Simulation summary

Calculations on rhombohedral PbTe2Zn (R3m, rhombohedral) with DFT-PBEsol yield a harmonic average of the effective mass of holes over crystal directions of 0.378 m_e. With DFT (LDA), we obtain for cubic Br8CdNa6 (Fm-3m, cubic) (remark: doubtful) a harmonic average of the effective mass of holes over crystal directions of 1.682 m_e. Calculations on an ultrathin sheet of Cl6PbZn with DFT-PBEsol (remark: doubtful) yield a harmonic average of the effective mass of holes over crystal directions of 2.748 m_e. With rev-vdW-DF2, we obtain for monoclinic N2OSiZr (Cc, monoclinic) (remark: doubtful) a harmonic average of the effective mass of holes over crystal directions of 1.931 m_e. Calculations on monoclinic MoS4Se4W3 (Pm, monoclinic) (ε_[010] = -1.5%, uniaxial) with r²SCAN+rVV10 yield a harmonic average of the effective mass of holes over crystal directions of 0.756 m_e. Calculations on GeBi3SbTe7 (P3m1) (-1.2% uniaxial strain along [11-20]) with rev-vdW-DF2 yield a harmonic average of the effective mass of holes over crystal directions of 0.072 m_e, a strain energy of 0.793 meV atom⁻¹ and an applied uniaxial stress (σ > 0 for tension) of -0.630 GPa. With LDA (VWN), we obtain for trigonal AlN2Sc (P3m1, trigonal) (remark: doubtful) a harmonic average of the effective mass of holes over crystal directions of 8.125 m_e. With DFT-PBE, we obtain for trigonal BN2Sc (P3m1, trigonal) a harmonic average of the effective mass of holes over crystal directions of 1.124 m_e. With DFT (LDA), we obtain for MgCdGe2O4 (P4mm) (remark: doubtful) a harmonic average of the effective mass of holes over crystal directions of 0.904 m_e. With DFT-PBEsol, we obtain for orthorhombic Hf2O8TiZr (Pmm2, orthorhombic) (under an applied pressure of 4.5 GPa) a harmonic average of the effective mass of holes over crystal directions of 1.617 m_e. With optB88-vdW, we obtain for monoclinic HfPtS4 (P2/m, monoclinic) (remark: doubtful) a harmonic average of the effective mass of holes over crystal directions of 0.641 m_e. Calculations on 4H-CSi (P6_3mc, hexagonal) (+1% (11-20) biaxial strain) with DFT-PBEsol yield a harmonic average of the effective mass of holes over crystal directions of 0.682 m_e, a strain energy of 3.453 meV atom⁻¹ and a half-trace of the in-plane stress tensor (compression negative) of 5.351 GPa. Experiment gives unstrained CSi (4H, P63mc) a hole mass of 1 m_e (density-of-states). With DFT-PBE, we obtain for orthorhombic GeO6Zr2 (C222, orthorhombic) (remark: doubtful) a harmonic average of the effective mass of holes over crystal directions of 3.211 m_e. Calculations on Sr2ScNbO6 (I4/m) with revTPSS yield a harmonic average of the effective mass of holes over crystal directions of 2.176 m_e. Calculations on orthorhombic AlInN3Sc (Imm2, orthorhombic) (ε_[001] = +1.6%, uniaxial) with AM05 yield a harmonic average of the effective mass of holes over crystal directions of 0.492 m_e. With DFT-PBEsol, we obtain for rock-salt RbH (Fm-3m) a harmonic average of the effective mass of holes over crystal directions of 0.785 m_e. With DFT-PBEsol, we obtain for wurtzite-derived N2SiZn (under an applied pressure of 10 GPa) (remark: doubtful) a harmonic average of the effective mass of holes over crystal directions of 1.208 m_e. Calculations on monoclinic CdO3Sn (C2/m, monoclinic) with DFT-PBEsol (remark: doubtful) yield a harmonic average of the effective mass of holes over crystal directions of 2.628 m_e. With DFT-PBEsol, we obtain for monoclinic Al3La3N2O6 (Cm, monoclinic) (ε_[010] = +3%, uniaxial) (remark: doubtful) a harmonic average of the effective mass of holes over crystal directions of 3.621 m_e. With vdW-DF-cx, we obtain for Ag2PbO2 (C2/c) (remark: doubtful: it relaxed to a cell whose proportions differ from the given one's by over 8%) a harmonic average of the effective mass of holes over crystal directions of 1.202 m_e. With WC, we obtain for KLiTe (P4/nmm) (+1.5% biaxial strain in the (001) plane) (remark: doubtful) a harmonic average of the effective mass of holes over crystal directions of 0.623 m_e. Calculations on an ultrathin sheet of FH6PSi with DFT (LDA) yield a harmonic average of the effective mass of holes over crystal directions of 3.543 m_e. With DFT-r2SCAN, we obtain for zinc-blende AlP (F-43m) a harmonic average of the effective mass of holes over crystal directions of 0.365 m_e and a temperature of fusion (T_fus) of 2233 K. As measured, AlP (F-43m) has a melting point of 2550 °C (cubic). Calculations on rhombohedral Al2GaO6Sc (R3, rhombohedral) with DFT-PBEsol yield a harmonic average of the effective mass of holes over crystal directions of 1.685 m_e, a G_H of 106.5 GPa, a Young's modulus (Voigt–Reuss–Hill average) of 274.6 GPa, an elastic stiffness c11 of 388.8 GPa and an elastic stiffness c12 of 174.1 GPa. Calculations on tetragonal O8Ti3Zr (P-4m2, tetragonal) (-2.4% (110) biaxial strain) with GLLB-SC (remark: doubtful) yield a harmonic average of the effective mass of holes over crystal directions of 2.502 m_e. With PBE+U, we obtain for monoclinic NbO10Ta3 (Pm, monoclinic) a harmonic average of the effective mass of holes over crystal directions of 1.990 m_e. With optB88-vdW, we obtain for monoclinic Sb3ScSe3Te3 (Cm, monoclinic) (remark: doubtful) a harmonic average of the effective mass of holes over crystal directions of 0.329 m_e. Calculations on cubic AlLaO6SnTi (F-43m, cubic) (ε_[111] = +2%, uniaxial) with SCAN (remark: doubtful) yield a harmonic average of the effective mass of holes over crystal directions of 0.994 m_e. With DFT (LDA), we obtain for orthorhombic N5Ta3 (-3.6% (001) biaxial strain) a harmonic average of the effective mass of holes over crystal directions of 0.495 m_e. Calculations on monoclinic In3N7Sc4 (C2/m, monoclinic) with DFT-PBEsol yield a harmonic average of the effective mass of holes over crystal directions of 0.467 m_e. With PBE+U, we obtain for orthorhombic Ba2O9SrTi3 (Cmmm, orthorhombic) (under an applied pressure of 12 GPa) (remark: doubtful) a harmonic average of the effective mass of holes over crystal directions of 1.068 m_e. Calculations on cubic Al4CaMgO8 (F-43m, cubic) with DFT-PBEsol (remark: doubtful) yield a harmonic average of the effective mass of holes over crystal directions of 3.568 m_e.